[GGA-PBEsol] CaAl2Se4 (Cccm), Si substituting for Al, 1 in 12: calculated widest DOS gap near the Fermi level EF = 1.807 eV, calculated gap between the highest occupied and lowest unoccupied levels = 0.000 eV
[GGA-PBEsol] Ag3HfF7 (Cm): calculated widest DOS gap near the Fermi level EF = 1.452 eV, calculated gap between the highest occupied and lowest unoccupied levels = 1.452 eV
[HISS] monoclinic Y2ZnO4 (C2/m), Hf incorporated on the Y sublattice (HfY) (site 2 of 2), on 1 of 8 sublattice sites: calculated widest DOS gap near the Fermi level EF = 2.831 eV, calculated gap between the highest occupied and lowest unoccupied levels = 1.378 eV, net magnetic moment of the simulation cell (spin only) = 1 Bohr magnetons, largest on-site spin moment = 0.055 Bohr magnetons
[HSE] trigonal In5AlN5As (P3m1), neutral O in an interstitial position (O_{i}), calculated in a cell of 36 atoms: calculated widest DOS gap near the Fermi level EF = 0.414 eV, calculated gap between the highest occupied and lowest unoccupied levels = 0.000 eV
[evGW0@r2SCAN] rhombohedral ScCr2AlS6 (R3): calculated widest DOS gap near the Fermi level EF = 2.339 eV, calculated gap between the highest occupied and lowest unoccupied levels = 2.339 eV
[r²SCAN] monoclinic Sc5In3N8 (P2/m), neutral missing N atom (VN) (site 2 of 4), calculated in a cell of 32 atoms: calculated widest DOS gap near the Fermi level EF = 0.919 eV, calculated gap between the highest occupied and lowest unoccupied levels = 0.000 eV
[HISS] monoclinic NdH2O2Cl (P21/m): calculated widest DOS gap near the Fermi level EF = 6.735 eV, calculated gap between the highest occupied and lowest unoccupied levels = 6.735 eV, largest on-site spin moment = 2.904 Bohr magnetons
[HSE] monoclinic ThIn2PbTe4 (P2/m): calculated widest DOS gap near the Fermi level EF = 0.808 eV, calculated gap between the highest occupied and lowest unoccupied levels = 0.808 eV